Calculated properties

## thermal ALD of Ru on Ru(10-15) using Ru(Me-amd)2(CO)2 and B2H6, doses: 10 Pa for 2 s then 100 Pa for 10 s, with 5 s purges, Me-amd: N,N'-dimethylacetamidinate
a mean-field microkinetic model on rev-vdW-DF2 (worse than guessing on published processes) results
remark: this model missed its lab check; every site acts as a step edge in the model; the precursor already loosens a ligand as it lands; the model has no sink for the precursor's carbon, so any that stays limits growth; saturation is unsure, as dense layers rebuild the surface; no growth of Ru, with solid B favoured; that may be false, as this functional puts deposition too far uphill; not yet steady
net growth per cycle (GPC) of Ru at 400 °C: 0.026 atoms/nm²